Calculated properties

Calculations on the Rh-Cd compound RhCd2 (P4/mmm, #123) with r2SCAN yield a magnetic moment of 0.00 μB per atom.